[ωB97M-V/SMD//B3LYP-D4] fifth transition state in the aqueous cleavage of the Si-N bond of Si(NH2)2(OH)-N(SiH3)2 (a cluster model of silicon nitride) by F⁻ with NH4⁺, 3 further explicit waters, etchant at 1 mol/L, its parts already together, associative path; at this point: Si-N breaks: Si-N Wiberg bond order (bond to the leaving group) = 0.18, intrinsic atomic orbital charge on the central Si = 1.82 e, intrinsic atomic orbital charge on the leaving N = -1.15 e
[ωB97M-V/SMD//B3LYP-D4] third intermediate, NH3-assisted aqueous hydrolysis of Si-N in Si(NH2)(OH)2-NHSiH3 (Si₃N₄ cluster), 3 further explicit waters, etchant at 1 mol/L, associative path; at this point: adduct: Si-N Wiberg bond order (bond to the leaving group) = 0.44, intrinsic atomic orbital charge on the central Si = 1.82 e, intrinsic atomic orbital charge on the leaving N = -0.94 e
[ωB97M-V/SMD//B3LYP-D4] the sixth transition state in the aqueous cleavage of the Si-N bond of Si(CH3)(NH2)2-NHSiH3 (a cluster model of SiCN) by two HF, 3 further explicit waters, etchant at 1 mol/L, its parts already together, associative path; at this point: Si-N breaks: Si-N Wiberg bond order (bond to the leaving group) = 0.17, intrinsic atomic orbital charge on the central Si = 1.77 e, intrinsic atomic orbital charge on the leaving N = -0.97 e
[ωB97M-V/SMD//B3LYP-D4] third intermediate in the aqueous cleavage of the Si-N bond of SiF2-NH in the ring SiF2NH(SiH2NH)2 (a cluster model of silicon nitride) by water (helped by H3PO4), 3 further explicit waters, etchant at 1 mol/L, associative path; at this point: adduct: Si-N Wiberg bond order (bond to the leaving group) = 0.66, intrinsic atomic orbital charge on the central Si = 1.85 e, intrinsic atomic orbital charge on the leaving N = -1.20 e
[ωB97M-V/SMD//B3LYP-D4] intermediate 2 of the aqueous SiF3-NHSiH3 + HF2⁻ reaction (silicon nitride cluster model, Si–N cleavage), 1 further explicit water, etchant at 1 mol/L, associative path; at this point: adduct: Si-N Wiberg bond order (bond to the leaving group) = 0.40, intrinsic atomic orbital charge on the central Si = 1.97 e, intrinsic atomic orbital charge on the leaving N = -0.94 e, Si-O Wiberg bond order (new bond) = 0.53
[ωB97M-V/SMD//B3LYP-D4] the fifth transition state in the aqueous cleavage of the Si-N bond of Si(NH2)2(OH)-NHSiH3 (a cluster model of silicon nitride) by water, 6 further explicit waters, in pure water, associative path; at this point: H transfer: Si-N Wiberg bond order (bond to the leaving group) = 0.44, intrinsic atomic orbital charge on the central Si = 1.76 e, intrinsic atomic orbital charge on the leaving N = -0.93 e
[ωB97M-V/SMD//B3LYP-D4] first transition state for H3PO4-assisted hydrolysis of the Si–N bond in the silicon nitride cluster model SiF3-NHSi(OH)3 in aqueous solution, 3 further explicit waters, etchant at 1 mol/L, associative path; at this point: Si-O forms: Si-N Wiberg bond order (bond to the leaving group) = 0.83, intrinsic atomic orbital charge on the central Si = 2.01 e, intrinsic atomic orbital charge on the leaving N = -1.22 e, Si-O Wiberg bond order (forming bond) = 0.21
[ωB97M-V/SMD//B3LYP-D4] the sixth transition state in the aqueous cleavage of the Si-N bond of SiF2-NH in the ring SiF2NH(SiH2NH)2 (a cluster model of silicon nitride) by water (helped by H3PO4), 3 further explicit waters, etchant at 1 mol/L, associative path; at this point: H transfer: Si-N Wiberg bond order (bond to the leaving group) = 0.62, intrinsic atomic orbital charge on the central Si = 1.92 e, intrinsic atomic orbital charge on the leaving N = -1.08 e
[ωB97M-V/SMD//B3LYP-D4] second activated complex formed as H3PO4 breaks the Si–N bond of Si(NH2)(OH)2–NH2 (a cluster mimicking silicon nitride) in aqueous medium, 3 further explicit waters, etchant at 1 mol/L, associative path; at this point: H transfer: Si-N Wiberg bond order (bond to the leaving group) = 0.65, intrinsic atomic orbital charge on the central Si = 1.83 e, intrinsic atomic orbital charge on the leaving N = -0.97 e